DFT results

Ti4GaAlC2 [No. 187] / SevenNet-0 (machine-learned potential) / heat of formation: -0.8 eV per atom
GeSiN2O [No. 9], Cc ordering, 43% unlike pairs / SevenNet-0+D3(BJ) (machine-learned potential) / heat of formation: -1.2 eV per atom
Cd6ZnSeTe6 [Cm] / PET-OMAD-S (machine-learned potential) / heat of formation: -0.4 eV per atom
Hf3CrN4 [No. 12] / PBE (remark: doubtful: it includes the strain energy of another functional's geometry) / heat of formation: -1.5 eV per atom
YAlSe3 [No. 167] / PBEsol / heat of formation: -1.2 eV per atom
Al5GaAs6 [No. 157] / optB88-vdW (remark: doubtful: it includes the strain energy of another functional's geometry) / heat of formation: -0.6 eV per atom
ordered MnS0.5Se0.5 [No. 99] / r2SCAN (remark: doubtful: it includes the strain energy of another functional's geometry) / heat of formation: -1.0 eV per atom
ScGa2AlO6 [R3] / WC / heat of formation: -2.7 eV per atom
HfVS4 [No. 7] / PBEsol / heat of formation: -1.1 eV per atom
CsVMo2O8 [No. 164] / r2SCAN / heat of formation: -2.4 eV per atom
MnB2ZrO6 [No. 148] / PBE / heat of formation: -2.5 eV per atom
ordered ZnCl1.5Br0.5 [No. 156] / PBE+D3(BJ) / heat of formation: -1.1 eV per atom
Al4As3Sb [R3m] / PBE (remark: doubtful: it includes the strain energy of another functional's geometry) / heat of formation: -0.4 eV per atom
W3SnS4Se4 [No. 25] / vdW-DF-cx / heat of formation: -0.5 eV per atom
Er3CrRh2 [No. 227] / PBE / heat of formation: -0.4 eV per atom
LuGaAl2O6 [No. 12] / optB88-vdW (remark: doubtful: it includes the strain energy of another functional's geometry) / heat of formation: -3.1 eV per atom
Ru5Co [No. 164] / r2SCAN (remark: doubtful) / heat of formation: 0.1 eV per atom
TlI [No. 63] / LDA / heat of formation: -0.8 eV per atom; vs measured: formation enthalpy -123.8 kJ/mol (298 K)
HfSiC2 [No. 186] / PBEsol / heat of formation: -0.1 eV per atom
GeBi2Se2Te2, sheet / rVV10 / heat of formation: -0.2 eV per atom
Ga3Al4As7 [No. 160], R3m ordering, 29% unlike pairs / WC (remark: doubtful: it includes the strain energy of another functional's geometry) / heat of formation: -0.4 eV per atom
TiWRu2 [P4/mmm] / MS2 / heat of formation: -0.3 eV per atom
Hg4SSe2Te [No. 8] / PBEsol / heat of formation: -0.1 eV per atom
ordered CdS0.5Se0.5 [No. 156] / PBE / heat of formation: -0.7 eV per atom